transition-state theory on rev-vdW-DF2//r²SCAN+rVV10 predicts that the reaction (O)2Al(OiPr)* + H2O → (O)2Al(OH)* + iPrOH (co-reactant's ligand exchange; following O-H* + AlMe2(OiPr) → O-AlMe(OiPr)* + CH4 and then O-H* + O-AlMe(OiPr)* → (O)2Al(OiPr)* + CH4; the grafted Al is bonded to two O, one OH and one Si of the surface) on OH-terminated amorphous SiO2 (4.1 OH nm⁻²) (1.45 nm² supercell) (remark: r2SCAN+rVV10 missed its lab check on barriers; one patch of a glass that a learned potential made; the products lie above the transition state) has a lg(k/s⁻¹) for passage over the barrier from the adsorbed state at 100 °C of 8.7, a lg(k/s⁻¹) for passage over the barrier from the adsorbed state at 200 °C of 9.4, a lg(k/s⁻¹) for passage over the barrier from the adsorbed state at 300 °C of 9.9 and a lg(k/s⁻¹) for passage over the barrier from the adsorbed state at 400 °C of 10.2.